First-principles data

Q: What does PET-OMat-S (machine-learned potential) give for CoHf₆S₂ (No. 189)?
A: The lowest zone-centre optic mode frequency (negative when imaginary) is 68.00 cm-1.